Formula & System & Method & Remark & Result \\
\hline
bilayer of WSiGeN4 (N-Si-N-W-N-Ge-N from the bottom) on WSi2N4 with its upper layer shifted 5/12 of the cell's long diagonal from AbBcBbA AbBcBbA stacking & sites lettered from the bottom, anions in capitals, strained to a common lattice, AbBcBbA BcCaCcB is at 1/3 & r2SCAN+rVV10 & not checked against measurements & energy difference from the AbBcBbA BcCaCcB stacking 7.43 meV per unit cell; interlayer distance between facing atomic planes 3.039 angstrom; electrostatic potential of the top vacuum region relative to the bottom one -457.4 mV \\
clean β-Si$_3$N$_4$(0001) slab & N atom (bonded to 2 C and Sn, and to Si of the surface; one of 2 alike) of intact adsorbed Sn(NMe2)4, surface coverage 0.67 nm⁻² & PBEsol ΔSCF on r2SCAN+rVV10 geometries & its lab check passed, but had no case like this; the surface is metastable, as it has a lower form & N 1s BE (vs. E$_{vac}$ of the adsorbate-free surface, one-point calibration to experiment) 405.16 eV; N 1s CLS relative to the substrate component 2.35 eV \\